1. AgBe2AlTe4 in I-42m: DFT-HSE06 enthalpy of formation -0.5 eV/atom
2. HfZrCl8 in C2: DFT-HSE06 computed band gap 4.5 eV
3. cubic Nb12SnGe3 in Fm-3: DFT-r2SCAN bulk modulus B_0 180 GPa
4. rhombohedral Li6LaAs3 in R-3m, temperature: 300: DFT-r2SCAN lattice thermal conductivity along [001] at 300 K obtained by solving the BTE with r2SCAN force constants 1.84 W/m-K
5. wurtzite AlSb in P63mc, temperature: 300, bands: hse06, carriers: holes, doping: 19: perturbation theory (r²SCAN) ε_∞ used in AMSET 10.0
6. trigonal SrBi2O6 in P-31m, (2-1-12) surface plane: r²SCAN+rVV10 (remark: may be polar) specific surface energy 1.0 J/m²
7. monoclinic NbV3O10 in Pc, gap: HSE06, wavelength: 248, period: 100, width: 27, height: 150: r²SCAN+U with the gap of HSE06, with independent particles 248 nm refractive index (RI) of the film 2.82, thin-film extinction coefficient (k) at λ = 248 nm 1.56
8. L21 Ru2TiSi: DFT-r2SCAN bulk modulus B_0 266 GPa
9. orthorhombic Ba2GeAs2P2 in I212121, temperature: 300: Boltzmann equation in r²SCAN direction-averaged lattice contribution to the thermal conductivity at 300 K from Boltzmann transport theory at the r2SCAN level 1.29 W/m-K, worst-direction phonon thermal conductivity k_ph at 300 K (Boltzmann transport, r2SCAN) 1.05 W/m-K, lattice thermal conductivity anisotropy ratio κ_max/κ_min at 300 K (BTE, r2SCAN) 1.55, average relative linewidth ⟨Γ/ω⟩ at 300 K from the r2SCAN phonon Boltzmann equation 2.44 %, r2SCAN BTE coherent share of κ_lat at 300 K 12.79 %
10. Lu2S3 in R-3c, temperature: 300: Boltzmann equation in r²SCAN mean phonon thermal conductivity at 300 K calculated with the r2SCAN functional 6.6 W/m-K, worst-direction phonon thermal conductivity k_ph at 300 K (Boltzmann transport, r2SCAN) 6.02 W/m-K, lattice thermal conductivity anisotropy ratio κ_max/κ_min at 300 K (BTE, r2SCAN) 1.27, average relative linewidth ⟨Γ/ω⟩ at 300 K from the r2SCAN phonon Boltzmann equation 1.70 %, r2SCAN BTE coherent share of κ_lat at 300 K 2.01 %
11. ZnBeS2 in P-4m2: DFT-r2SCAN V/N 17 Å3/atom
12. rhombohedral Ba13La2Ti16O48 in R3m: DFT-r2SCAN modulus of elasticity in shear 53 GPa, Young modulus 139 GPa
13. BeSiN2 in P-4m2, (001) surface: r²SCAN+rVV10 specific surface energy 3.1 J/m²
14. NaTiPdAgBi2 in I212121, (011) surface: DFT-r2SCAN specific surface energy 0.7 J/m²
15. rhombohedral La2AsTe in R-3m: r²SCAN+rVV10 net spin moment 0.0 μB per atom
16. Ti2WSi6 in C222: DFT-r2SCAN density 6.04 g/cm3, signed distance to the hull of all other phases (positive above) 4 meV per atom, atomisation energy per atom 5.50 eV/atom, density of states at the Fermi level 0.25 per eV per atom
17. orthorhombic SnP in Pnnm: r²SCAN+rVV10 V/N 23 Å3/atom
18. orthorhombic PaVO5 in Pbcm, temperature: 300: Boltzmann equation in PET-OMat, on a structure that the potential relaxed and DFT didn't relative coherence contribution to the lattice thermal conductivity at 300 K (BTE, machine-learned potential) 6.44 %, MLIP-BTE ratio of four-phonon to total scattering for heat-conducting modes at T = 300 K 6.6 %, phonon mean-free-path at a normalised accumulated thermal conductivity of 0.5 at 300 K (Peierls–Boltzmann equation, ML interatomic potential) 15.0 nm, κ_L along a at 300 K (MLIP, BTE) 6.67 W/m-K, κ_lat along the b axis at 300 K from the phonon Boltzmann equation with a machine-learned potential 4.76 W/m-K, c-axis phonon thermal conductivity κ_ph at T = 300 K (Boltzmann transport equation, MLFF) 5.90 W/m-K
19. tetragonal Al2GeTe in I-42d, (102) surface plane: r²SCAN+rVV10 specific surface energy 0.8 J/m²
20. BaZn2N2 in I41/amd, (001) surface: DFT-r2SCAN specific surface energy 0.8 J/m²
21. chalcopyrite CdSiSb2: DFT-HSE06 computed band gap 0.8 eV
22. Cs2HfWB2O9 in Pna21: r²SCAN, of the electrons alone, at long wavelengths linear birefringence 0.018, RI 1.640
23. HP-Bi2O3, (11-20) surface plane: r²SCAN+rVV10 specific surface energy 0.7 J/m²
24. tetragonal ZnBe7O8 in P-4m2: DFT-HSE06 computed E_g^dir 5.55 eV